Simulation summary

r²SCAN run on Al3Pd4Mg (Im-3m) finished: E_f = -0.9 eV per atom
r2SCAN, for the best-conducting or the mean polarisation run on Pt4RbSi4 (I4/m) finished: photon energy at which the imaginary part of the interband dielectric function reaches 1 (highest-conductivity polarization or polarization average) = 0.49 eV, lowest plasmon resonance energy (max-conductivity or avg. polarization) = 14.02 eV
HSE06 run on Ge2Te3I4 (R-3m) finished: theoretical direct band gap = 1.30 eV
r2SCAN+rVV10 run on CsAlSiS4 (I-4) finished: crystallographic density Dx = 2.75 g/cm^3, cohesive energy per atom = 4.36 eV per atom